When Ac$_2$TeSe$_2$ (space group P$\bar{3}$m1, no. 164) is calculated with r²SCAN+rVV10, the formation enthalpy is -2.21 eV per atom.